| Compound | Space group | Case | Theory | Coefficient of linear thermal expansion (CLTE) at 300 K from MD simulations using a universal machine-learning potential [×10⁻⁶ K⁻¹] |
|---|---|---|---|---|
| Na2Ca(CO3)2 | P1 | temperature: 800 | PET-MAD, by classical dynamics at 300 K | 29.0 |
| lanthanum hexaboride | Pm-3m | temperature: 1600 | PET-MAD, by classical dynamics at 300 K | 6.4 |